- reduced-density amorphous InGaZnO4 (ρ = 5.24 g cm⁻³), H atom (neighbours In at 1.75 Å (which has 3 O); nearest O at 2.97 and 2.97 Å) at an O vacancy holding one H (charge 0; as H on metal; the missing O was bonded to 2 In and 2 Zn; nearest metals In at 2.1 Å, Zn at 2.4 Å, In at 2.4 Å, Zn at 2.6 Å and Ga at 4.1 Å): DFT-r2SCAN (remark: not checked against measurements; a learned potential made the glass; this form is never the stable one in HSE06) isotropic hyperfine coupling a_iso(¹H) 18.7 MHz, smallest-magnitude principal value of the ¹H hyperfine tensor 12.9 MHz, principal ¹H hyperfine coupling constant of intermediate magnitude 13.5 MHz, ¹H A-tensor principal value (largest by absolute value) 29.7 MHz
- amorphous indium-zinc oxide (1:2 In:Zn), H atom (neighbours Zn at 1.79 Å (which has 4 O), Zn at 1.97 Å (4 O), In at 2.18 Å (5 O); nearest O at 2.37 and 2.52 Å) at interstitial H (charge 0; as H on metal; nearest metals Zn at 1.8 Å, Zn at 2.0 Å, In at 2.2 Å, Zn at 3.1 Å and Zn at 3.1 Å): DFT-r2SCAN (remark: a learned potential made the glass; the structure isn't a minimum in HSE06; this form is never the stable one in HSE06) isotropic hyperfine coupling a_iso(¹H) 606 MHz, smallest-magnitude principal value of the ¹H hyperfine tensor 605 MHz, principal ¹H hyperfine coupling constant of intermediate magnitude 606 MHz, ¹H A-tensor principal value (largest by absolute value) 609 MHz
- amorphous In-Ga-Zn oxide (In:Ga:Zn = 1:1:4), H atom (neighbours Zn at 1.67 Å (which has 3 O), Zn at 1.70 Å (4 O); nearest O at 2.57 and 2.63 Å) at interstitial H (charge 0; as H on metal; nearest metals Zn at 1.7 Å, Zn at 1.7 Å, Zn at 3.3 Å, Ga at 3.4 Å and In at 3.5 Å): HSE06 on r²SCAN geometries (remark: a learned potential made the glass; the structure isn't a minimum in HSE06; this form is never the stable one in HSE06) isotropic hyperfine coupling a_iso(¹H) 597 MHz, smallest-magnitude principal value of the ¹H hyperfine tensor 595 MHz, principal ¹H hyperfine coupling constant of intermediate magnitude 596 MHz, ¹H A-tensor principal value (largest by absolute value) 599 MHz
- amorphous indium gallium zinc oxide with an atomic ratio of In:Ga:Zn = 1:1:2, H atom (neighbours Ga at 1.61 Å (which has 3 O), Ga at 1.79 Å (4 O); nearest O at 2.48 and 2.49 Å) at an O vacancy holding one H (charge 0; as H on metal; the missing O was bonded to 2 Ga and 1 Zn; nearest metals In at 1.9 Å, Zn at 2.2 Å, Ga at 2.7 Å, In at 3.0 Å and Ga at 3.1 Å): DFT-r2SCAN (remark: not checked against measurements; a learned potential made the glass; it may ionize in a larger cell; this form is never the stable one in HSE06) isotropic hyperfine coupling a_iso(¹H) 5.1 MHz, smallest-magnitude principal value of the ¹H hyperfine tensor 4.1 MHz, principal ¹H hyperfine coupling constant of intermediate magnitude 4.2 MHz, ¹H A-tensor principal value (largest by absolute value) 7.0 MHz